* an N vacancy with added H near the interface of pseudomorphic Al0.25Ga0.75N on GaN(0001), 1.6 Å into the Al0.25Ga0.75N from interface 2, the N face, (000-1), of GaN against Al0.25Ga0.75N: TASK (remark: one site in one model; the passivant doesn't stay bonded at the defect; the same calculation in HSE06 missed its lab check) thermodynamic charge-state transition energy (+2/0) from the valence band top of GaN 1.83 eV
* interstitial oxygen close to the interface between HfO₂ and GaN(0001), 3.5 Å into the amorphous HfO2 from interface 1, the Ga face, (0001), of GaN against HfO2, bonded to 3 Hf + 1 O at charge 0, bonded to 4 Hf at charge -2: HISS (remark: one site in one model; a metastable level in HSE06; includes a wider rearrangement of the stack; not converged with the cell's size; the same calculation in HSE06 missed its lab check) thermodynamic charge-state transition energy (0/-1) from the valence band top of GaN 1.63 eV, thermodynamic charge-state transition energy (-1/-2) from the valence band top of GaN 0.15 eV
* V_N near the interfaces of SiO₂ on polar-terminated GaN, 0.7 Å into the GaN from interface 2, the N face, (000-1), of GaN against SiO2, at a site bonded to 3 Ga + 1 Si: TASK (remark: one site in one model; one charge is only metastable; the defect moves or rebonds away from this site; the same calculation in HSE06 missed its lab check) thermodynamic charge-state transition energy (+2/+1) from the valence band top of GaN -0.02 eV, thermodynamic charge-state transition energy (+1/0) from the valence band top of GaN 4.03 eV, thermodynamic charge-state transition energy (+1/-1) from the valence band top of GaN 3.25 eV
* Ga dangling bond (backed by three N) with added SH near the interface of Al2SiO5 on GaN(0001), 0.8 Å into the GaN from interface 1, the Ga face, (0001), of GaN against Al2SiO5: TASK (remark: one site in one model; one charge is only metastable; a lower structure may be missing; the passivant also bonds to other atoms; a nearby site is lower; a lower state of another sort isn't counted; its depth differs with its charge; the same calculation in HSE06 missed its lab check) thermodynamic charge-state transition energy (+1/0) from the valence band top of GaN -0.32 eV